{"compound": "Ti3MoCoAl5", "space_group": "P4mm", "method": "PET-OMat-S (machine-learned potential)", "elastic constant C44 [GPa]": 108.6, "Poisson's ratio (Hill average)": 0.287, "longitudinal speed of sound in a polycrystal [km/s]": 6.642, "transverse speed of sound in a polycrystal [km/s]": 3.631, "elastic Debye temperature [K]": 487.6}
{"compound": "Ag6Cu2Zn", "space_group": "Fmmm", "method": "DFT (PBEsol)", "density of states within about 0.2 eV of the Fermi level [states/eV per atom]": 0.285}
{"compound": "B5N4P", "space_group": "I-4m2", "method": "MACE-MPA-0 (machine-learned potential)", "remark": "doubtful: it relaxed to a cell whose proportions differ from the given one's by over 8%", "lowest optical phonon at the zone centre (negative if imaginary) [cm⁻¹]": 238.5}
{"compound": "CoAu2SnIn", "space_group": "P3m1", "system": "FM spin arrangement", "method": "TM", "formation energy [eV/atom]": -0.02}
{"compound": "C10H12Sb2O4", "space_group": "P-1", "method": "r2SCAN+D3(BJ)-ATM", "volume [Å³/atom]": 11.9}
{"compound": "Ta3Mo5", "space_group": "Imm2", "system": "biaxial ε∥ = -1%, (100) plane", "method": "DFT (PBEsol)", "volume [Å³/atom]": 15.9}
{"compound": "Ti6Si2BC", "space_group": "C2/m", "method": "PET-OMat-S (machine-learned potential)", "volume [Å³/atom]": 13.9}
{"compound": "MgIn2", "space_group": "I4/mmm", "system": "+1.5% uniaxial strain along [110]", "method": "vdW-DF-cx", "density of states within about 0.2 eV of the Fermi level [states/eV per atom]": 0.444, "mean Fermi velocity [10⁵ m/s]": 11.07, "energy relative to the unstrained cell [meV/atom]": 0.293, "uniaxial stress, positive in tension [GPa]": 0.349}
{"compound": "D022 VAl3", "space_group": "I4/mmm", "system": "[100], [001] shear strain component = +2.4%", "method": "PET-OMAD-S (machine-learned potential)", "energy relative to the unstrained cell [meV/atom]": 2.274, "shear stress [GPa]": 2.161}
{"compound": "Fe5CoPd3Pt", "space_group": "Pmm2", "method": "hybrid DFT (HSE06)", "net magnetic moment [μB/atom]": 1.93}
{"compound": "Cd2In3MnS8", "space_group": "R-3m", "system": "lattice fixed to that of Mg2In3MnS8", "method": "PBEsol+DMFT", "largest lasting moment of a d shell in the paramagnet [μB]": 3.885, "largest instantaneous moment of a d shell [μB]": 4.020}
{"compound": "TiV2Cr", "space_group": "Immm", "method": "r2SCAN+rVV10", "density of states within about 0.2 eV of the Fermi level [states/eV per atom]": 1.226, "mean Fermi velocity [10⁵ m/s]": 3.022}
{"compound": "Ag2Sb2MnSe6", "space_group": "C2/c", "method": "r2SCAN+rVV10", "theoretical band gap [eV]": 0.00}
{"compound": "cubic ScPb2TaO6", "space_group": "Fm-3m", "system": "at 12 GPa", "method": "hybrid DFT (HSE06)", "theoretical smallest direct gap [eV]": 3.655, "hole mass (harmonic mean over directions) [m_e]": 0.427}
{"compound": "Pt7Cu", "space_group": "Fm-3m", "system": "5 GPa", "method": "rMS-RPBEl", "density of states within about 0.2 eV of the Fermi level [states/eV per atom]": 1.085}
{"compound": "CaZrN2", "space_group": "P4/mmm", "system": "P2/m site ordering, fraction of unlike pairs = 67%", "method": "hybrid DFT (HSE06)", "theoretical band gap [eV]": 0.00}